{"compound": "bare (0001) face of alpha-phase Al2O3", "system": "reaction AlCl3* + pyridine(g) → AlCl3(py)* (py = pyridine) at a top Al atom (originally bonded to 3 O), A = 1.37 nm² per surface cell", "method": "HSE06-D3(BJ)//r2SCAN+rVV10", "remark": "not checked against measurements; a state may be metastable", "ΔE_uptake of the ligand [eV]": 1.40}
{"compound": "β-ZrF4 (100) surface", "system": "reaction ZrI* + F* + HI(g) → ZrI2* + HF(g) at a top Zr atom (originally bonded to 6 F), A = 1.54 nm² per surface cell", "method": "ωB97M-V//r2SCAN+rVV10", "remark": "not checked against measurements", "ΔE_uptake of the ligand [eV]": 0.37}
{"compound": "chlorinated monoclinic HfO2(-111) surface at a Cl coverage of 9.2 nm⁻²", "system": "reaction Hf* + PEt3(g) → Hf(PEt3)* at a top Hf atom (originally bonded to 4 O and 3 Cl), A = 1.31 nm² per surface cell", "method": "r2SCAN+rVV10", "remark": "not checked against measurements; a state may be metastable; includes the strain of a crowded layer; may include a rearrangement of the surface", "ΔE_uptake of the ligand [eV]": -1.52}
{"compound": "β-ZrF4 (-111) surface", "system": "reaction ZrCl3* + F* + SiCl4(g) → ZrCl4* + SiFCl3(g) at a top Zr atom (originally bonded to 6 F), A = 1.80 nm² per surface cell", "method": "RPBE//r2SCAN+rVV10", "remark": "not checked against measurements; a state may be metastable", "ΔE_uptake of the ligand [eV]": 0.80}